| Formula | Case | Theory | Remark | Initial-state O 1s core-level shift (CLS) from the mean O binding energy in the defect-free film [eV] | Initial-state O 1s core-level shift (CLS) from the same atom's binding energy in the pristine structure [eV] |
|---|---|---|---|---|---|
| amorphous InGaZnO4 of low density (5.53 g/cm³) | O atom (bonded to 1 In, 1 Ga and 2 Zn; to 1 In and 3 Zn without the defect; 3.07 Å from the defect) at interstitial H (charge -1; as H on metal; nearest metals Zn at 1.6 Å, Zn at 1.7 Å, In at 3.2 Å, In at 3.4 Å and Zn at 3.4 Å) | DFT (r2SCAN) | not checked against measurements; a learned potential made the glass; usually not the lowest form at this charge; without the cell's charged background, about 0.2 eV higher per unit of positive charge; with the core hole its sign may differ | 0.33 | 0.29 |